{"compound": "cesium tetrabromomanganate", "space_group": "I4/mmm", "method": "MACE-MPA-0 (machine-learned potential)", "remark": "not the ground state", "shear modulus (Hill average) [GPa]": 5.36, "Young's modulus (Hill average) [GPa]": 12.80, "elastic constant C11 [GPa]": 21.16, "elastic constant C12 [GPa]": 4.29, "elastic constant C13 [GPa]": 2.73, "elastic constant C33 [GPa]": 8.05}
{"compound": "Ge₄MgSr", "space_group": "P6/mmm", "method": "PET-OMat-S (machine-learned potential)", "shear modulus (Hill average) [GPa]": 19.92, "Young's modulus (Hill average) [GPa]": 51.86, "Poisson's ratio (Hill average)": 0.301, "longitudinal speed of sound in a polycrystal [km/s]": 3.728, "transverse speed of sound in a polycrystal [km/s]": 1.988, "elastic Debye temperature [K]": 235.6}
{"compound": "Bi₄SSe₅", "space_group": "C2/m", "method": "PET-OMat-S (machine-learned potential)", "shear modulus (Hill average) [GPa]": 12.86, "Young's modulus (Hill average) [GPa]": 31.84, "Poisson's ratio (Hill average)": 0.238, "longitudinal speed of sound in a polycrystal [km/s]": 2.372, "transverse speed of sound in a polycrystal [km/s]": 1.391, "elastic Debye temperature [K]": 145.3}
{"compound": "CCl₂N₂Sr₂", "space_group": "P3̄m1", "method": "PET-MAD-S 1.6 (machine-learned potential)", "shear modulus (Hill average) [GPa]": 9.98, "Young's modulus (Hill average) [GPa]": 26.06, "elastic constant C11 [GPa]": 57.06, "elastic constant C12 [GPa]": 19.70, "elastic constant C13 [GPa]": 15.84, "elastic constant C33 [GPa]": 18.83}
{"compound": "BCa₂Pd₆", "space_group": "Fm3̄m", "method": "PET-MAD-S 1.6 (machine-learned potential)", "shear modulus (Hill average) [GPa]": 42.45, "Young's modulus (Hill average) [GPa]": 113.1, "elastic constant C11 [GPa]": 167.6, "elastic constant C12 [GPa]": 84.76, "elastic constant C44 [GPa]": 43.13, "Poisson's ratio (Hill average)": 0.332}
{"compound": "CoMo₂Ru₄W", "space_group": "C2/m", "method": "PET-OMat-S (machine-learned potential)", "shear modulus (Hill average) [GPa]": 124.2, "Young's modulus (Hill average) [GPa]": 323.1, "Poisson's ratio (Hill average)": 0.301, "longitudinal speed of sound in a polycrystal [km/s]": 5.964, "transverse speed of sound in a polycrystal [km/s]": 3.182, "elastic Debye temperature [K]": 437.0}
{"compound": "Al₃Fe₂Ga", "space_group": "Fd3̄m", "method": "SevenNet-l3i5 (machine-learned potential)", "shear modulus (Hill average) [GPa]": 47.94, "Young's modulus (Hill average) [GPa]": 126.9, "elastic constant C11 [GPa]": 202.3, "elastic constant C12 [GPa]": 78.89, "elastic constant C44 [GPa]": 40.48, "Poisson's ratio (Hill average)": 0.324}
{"compound": "IrNiRu₄Ta₂", "space_group": "P4/mmm", "method": "SevenNet-0 (machine-learned potential)", "shear modulus (Hill average) [GPa]": 40.98, "Young's modulus (Hill average) [GPa]": 117.0, "elastic constant C11 [GPa]": 327.6, "elastic constant C12 [GPa]": 240.0, "elastic constant C13 [GPa]": 239.1, "elastic constant C33 [GPa]": 319.3}
{"compound": "bilayer Ruddlesden–Popper Co₂La₃O₇", "method": "MACE-MPA-0 (machine-learned potential)", "shear modulus (Hill average) [GPa]": 53.93, "Young's modulus (Hill average) [GPa]": 142.3, "elastic constant C11 [GPa]": 201.3, "elastic constant C12 [GPa]": 95.70, "elastic constant C13 [GPa]": 100.9, "elastic constant C33 [GPa]": 185.4}
{"compound": "YRh2GaGe", "space_group": "P4/nmm", "system": "on the lattice of YRh2GaSi", "method": "MACE-MPA-0 (machine-learned potential)", "shear modulus (Hill average) [GPa]": 28.34, "Young's modulus (Hill average) [GPa]": 79.95, "elastic constant C11 [GPa]": 183.4, "elastic constant C12 [GPa]": 111.3, "elastic constant C13 [GPa]": 142.5, "elastic constant C33 [GPa]": 196.6}
{"compound": "SnGe", "space_group": "Pmma", "method": "GFN1-xTB (tight binding)", "shear modulus (Hill average) [GPa]": 21.23, "Young's modulus (Hill average) [GPa]": 57.56, "Poisson's ratio (Hill average)": 0.356, "Vickers hardness (empirical estimate) [GPa]": 3.206, "longitudinal speed of sound in a polycrystal [km/s]": 4.110, "transverse speed of sound in a polycrystal [km/s]": 1.945}
{"compound": "Ag₂SSe₃SiZn", "space_group": "Cm", "method": "MACE-MPA-0 (machine-learned potential)", "shear modulus (Hill average) [GPa]": 15.49, "Young's modulus (Hill average) [GPa]": 42.07, "Poisson's ratio (Hill average)": 0.358, "longitudinal speed of sound in a polycrystal [km/s]": 3.754, "transverse speed of sound in a polycrystal [km/s]": 1.767, "elastic Debye temperature [K]": 204.7}
{"compound": "Ag₂Ta₆TiV₃", "space_group": "I4mm", "method": "MACE-MPA-0 (machine-learned potential)", "remark": "doubtful: it relaxed to a cell whose proportions differ from the given one's by over 8%", "shear modulus (Hill average) [GPa]": 31.76, "Young's modulus (Hill average) [GPa]": 88.53, "elastic constant C11 [GPa]": 184.1, "elastic constant C12 [GPa]": 118.0, "elastic constant C13 [GPa]": 128.7, "elastic constant C33 [GPa]": 143.1}
{"compound": "ScBiO4", "space_group": "Cmmm", "method": "vdW-DF3-opt1", "shear modulus (Hill average) [GPa]": 69.39, "Young's modulus (Hill average) [GPa]": 181.6, "Poisson's ratio (Hill average)": 0.309, "longitudinal speed of sound in a polycrystal [km/s]": 6.077, "transverse speed of sound in a polycrystal [km/s]": 3.196, "elastic Debye temperature [K]": 453.1}
{"compound": "MnNi₇", "space_group": "Cmmm", "method": "PET-OMat-S (machine-learned potential)", "shear modulus (Hill average) [GPa]": 88.84, "Young's modulus (Hill average) [GPa]": 228.1, "Poisson's ratio (Hill average)": 0.284, "longitudinal speed of sound in a polycrystal [km/s]": 5.791, "transverse speed of sound in a polycrystal [km/s]": 3.182, "elastic Debye temperature [K]": 474.6}
{"compound": "Cu₂Ni₆Zn", "space_group": "Fmmm", "method": "PET-OMat-S (machine-learned potential)", "shear modulus (Hill average) [GPa]": 74.33, "Young's modulus (Hill average) [GPa]": 195.3, "Poisson's ratio (Hill average)": 0.314, "longitudinal speed of sound in a polycrystal [km/s]": 5.526, "transverse speed of sound in a polycrystal [km/s]": 2.880, "elastic Debye temperature [K]": 428.6}
{"compound": "AsOS₂Sc₃", "space_group": "C2/m", "method": "MACE-MPA-0 (machine-learned potential)", "shear modulus (Hill average) [GPa]": 36.67, "Young's modulus (Hill average) [GPa]": 91.18, "Poisson's ratio (Hill average)": 0.243, "longitudinal speed of sound in a polycrystal [km/s]": 5.520, "transverse speed of sound in a polycrystal [km/s]": 3.216, "elastic Debye temperature [K]": 395.3}
{"compound": "MgLi2GeS4", "space_group": "I-42m", "method": "MACE-MPA-0 (machine-learned potential)", "shear modulus (Hill average) [GPa]": 18.70, "Young's modulus (Hill average) [GPa]": 48.32, "elastic constant C11 [GPa]": 59.80, "elastic constant C12 [GPa]": 37.60, "elastic constant C13 [GPa]": 28.66, "elastic constant C33 [GPa]": 45.78}
{"compound": "B₄MnV₂", "space_group": "Immm", "method": "GGA-PBEsol", "shear modulus (Hill average) [GPa]": 218.5, "Young's modulus (Hill average) [GPa]": 522.5, "Poisson's ratio (Hill average)": 0.196, "longitudinal speed of sound in a polycrystal [km/s]": 9.979, "transverse speed of sound in a polycrystal [km/s]": 6.138, "elastic Debye temperature [K]": 1001}
{"compound": "CuGe₂Mg₄Pd", "space_group": "P6̄m2", "method": "PET-OMat-S (machine-learned potential)", "shear modulus (Hill average) [GPa]": 30.69, "Young's modulus (Hill average) [GPa]": 79.48, "elastic constant C11 [GPa]": 122.6, "elastic constant C12 [GPa]": 71.38, "elastic constant C13 [GPa]": 29.26, "elastic constant C33 [GPa]": 94.64}
{"compound": "H₁₆O₄P₂Si₆", "space_group": "P1̄", "method": "SevenNet-0+D3(BJ) (machine-learned potential)", "remark": "doubtful: it relaxed to a cell whose proportions differ from the given one's by over 8%", "shear modulus (Hill average) [GPa]": 7.25, "Young's modulus (Hill average) [GPa]": 17.26, "Poisson's ratio (Hill average)": 0.190}
{"compound": "magnesium telluride", "space_group": "F4̄3m", "method": "MACE-MPA-0 (machine-learned potential)", "shear modulus (Hill average) [GPa]": 11.60, "Young's modulus (Hill average) [GPa]": 31.44, "elastic constant C11 [GPa]": 45.29, "elastic constant C12 [GPa]": 31.49, "elastic constant C44 [GPa]": 16.44, "Poisson's ratio (Hill average)": 0.355}
{"compound": "AlCaCuSe₃", "space_group": "Cm", "method": "SevenNet-l3i5 (machine-learned potential)", "shear modulus (Hill average) [GPa]": 8.98, "Young's modulus (Hill average) [GPa]": 25.41, "Poisson's ratio (Hill average)": 0.415, "longitudinal speed of sound in a polycrystal [km/s]": 3.962, "transverse speed of sound in a polycrystal [km/s]": 1.511, "elastic Debye temperature [K]": 172.6}
{"compound": "Ba₃Bi₂S₇", "space_group": "I4/mmm", "method": "MACE-MPA-0 (machine-learned potential)", "shear modulus (Hill average) [GPa]": 15.37, "Young's modulus (Hill average) [GPa]": 40.44, "elastic constant C11 [GPa]": 76.43, "elastic constant C12 [GPa]": 20.12, "elastic constant C13 [GPa]": 16.04, "elastic constant C33 [GPa]": 71.37}
{"compound": "Ba₂O₆SnTa", "space_group": "P4/mmm", "method": "SevenNet-l3i5 (machine-learned potential)", "shear modulus (Hill average) [GPa]": 77.72, "Young's modulus (Hill average) [GPa]": 186.1, "elastic constant C11 [GPa]": 251.8, "elastic constant C12 [GPa]": 53.51, "elastic constant C13 [GPa]": 38.45, "elastic constant C33 [GPa]": 174.4}
{"compound": "AlBaCa₂", "space_group": "Cmcm", "method": "MACE-MPA-0 (machine-learned potential)", "remark": "doubtful: it relaxed to a cell whose proportions differ from the given one's by over 8%", "shear modulus (Hill average) [GPa]": 9.71, "Young's modulus (Hill average) [GPa]": 24.76, "Poisson's ratio (Hill average)": 0.275, "longitudinal speed of sound in a polycrystal [km/s]": 3.492, "transverse speed of sound in a polycrystal [km/s]": 1.945, "elastic Debye temperature [K]": 189.3}
{"compound": "Ba₂N₂Ru", "space_group": "I4/mmm", "method": "GGA-PBEsol", "shear modulus (Hill average) [GPa]": 25.26, "Young's modulus (Hill average) [GPa]": 66.85, "elastic constant C11 [GPa]": 95.25, "elastic constant C12 [GPa]": 50.11, "elastic constant C13 [GPa]": 40.69, "elastic constant C33 [GPa]": 114.5}
{"compound": "Co5Pd2Ni", "space_group": "R3m", "method": "PET-OMat-S (machine-learned potential)", "shear modulus (Hill average) [GPa]": 87.60, "Young's modulus (Hill average) [GPa]": 227.0, "elastic constant C11 [GPa]": 332.7, "elastic constant C12 [GPa]": 133.0, "elastic constant C13 [GPa]": 98.68, "elastic constant C33 [GPa]": 342.7}
{"compound": "LaLuMn2Al6", "space_group": "Fm-3m", "method": "MACE-MPA-0 (machine-learned potential)", "shear modulus (Hill average) [GPa]": 51.09, "Young's modulus (Hill average) [GPa]": 128.4, "elastic constant C11 [GPa]": 216.9, "elastic constant C12 [GPa]": 23.52, "elastic constant C44 [GPa]": 32.35, "Poisson's ratio (Hill average)": 0.257}
{"compound": "MnIr4CuGe2", "space_group": "P4/mmm", "method": "PET-OMat-S (machine-learned potential)", "remark": "not the ground state", "shear modulus (Hill average) [GPa]": 28.94, "Young's modulus (Hill average) [GPa]": 83.16, "elastic constant C11 [GPa]": 305.3, "elastic constant C12 [GPa]": 146.6, "elastic constant C13 [GPa]": 203.9, "elastic constant C33 [GPa]": 250.3}
{"compound": "FeNiPdPt", "space_group": "Pmm2", "method": "MACE-MPA-0 (machine-learned potential)", "shear modulus (Hill average) [GPa]": 87.22, "Young's modulus (Hill average) [GPa]": 228.7, "Poisson's ratio (Hill average)": 0.311, "longitudinal speed of sound in a polycrystal [km/s]": 5.032, "transverse speed of sound in a polycrystal [km/s]": 2.635, "elastic Debye temperature [K]": 366.3}
{"compound": "elemental nitrogen", "space_group": "P2₁", "system": "4 GPa", "method": "rev-vdW-DF2", "shear modulus (Hill average) [GPa]": 5.66, "Young's modulus (Hill average) [GPa]": 15.65, "Poisson's ratio (Hill average)": 0.383}